DFT results

1. Cl6Cs2Pt (Fm-3m): PBE lowest optical phonon frequency at Γ (imaginary shown as negative) 42.60 cm-1, ε$_{∞}$ (isotropic average) 2.926, long-wavelength index of refraction (isotropic average) 1.710, double refraction (n$_{e}$ − n$_{o}$) 0.000 [observed: refractive index 1.757 (cubic I1_1, at 589 nm)]
2. NbRu$_{2}$Al intermetallic (P4/mmm, no. 123), under +6.75% shear between [110] and [001]: revPBE lowest optical phonon frequency at Γ (imaginary shown as negative) 153.0 cm-1
3. wurtzite CdSe (P63mc), +3% uniaxial strain along [0001]: PET-OMAD-S+D3(BJ) (machine-learned potential) lowest optical phonon frequency at Γ (imaginary shown as negative) 30.96 cm-1
4. Al$_{2}$GaN$_{2}$As (P3m1, no. 156): PET-OMat-S (machine-learned potential) lowest optical phonon frequency at Γ (imaginary shown as negative) 90.83 cm-1
5. Ti3AlN (Pm-3m), +1% uniaxial strain along [110]: LDA lowest optical phonon frequency at Γ (imaginary shown as negative) 179.3 cm-1
6. Ge$_{2}$P$_{2}$Te, 2D sheet, under an in-plane biaxial strain of -1.2%: LDA lowest optical phonon frequency at Γ (imaginary shown as negative) 13.21 cm-1
7. MoMnPAs (P3m1, no. 156): MACE-MPA-0 (machine-learned potential) (remark: not the ground state) lowest optical phonon frequency at Γ (imaginary shown as negative) 173.9 cm-1
8. Ga$_{4}$PAs$_{3}$ (P-43m, no. 215): GFN1-xTB (tight binding) lowest optical phonon frequency at Γ (imaginary shown as negative) 67.19 cm-1